Simulation summary

compound; symmetry; theory; remark; result
rhombohedral NaYIn2Cl6; R3; PET-MAD-S 1.6 (machine-learned potential); -; "C44 9.92 GPa; polycrystalline Poisson's ratio ν (Hill average) 0.310; longitudinal sound speed in the polycrystalline material 2.971 km/s; polycrystalline transverse sound velocity 1.558 km/s; θ_D from the mean sound velocity 167.2 K"
trigonal CaAu2Se2; P-3m1; DFT-PBEsol; -; "C44 0.97 GPa; polycrystalline Poisson's ratio ν (Hill average) 0.423"
trigonal Rh2Ga2Sn; P-3m1; PET-OMat-S (machine-learned potential); -; "C44 12.77 GPa; polycrystalline Poisson's ratio ν (Hill average) 0.395; longitudinal sound speed in the polycrystalline material 4.202 km/s; polycrystalline transverse sound velocity 1.753 km/s; θ_D from the mean sound velocity 227.0 K"
rhombohedral SrIn3; R-3m; PET-OMat-S (machine-learned potential); doubtful: it relaxed to a cell whose proportions differ from the given one's by over 8%; "C44 12.96 GPa; polycrystalline Poisson's ratio ν (Hill average) 0.362; longitudinal sound speed in the polycrystalline material 2.594 km/s; polycrystalline transverse sound velocity 1.206 km/s; θ_D from the mean sound velocity 128.7 K"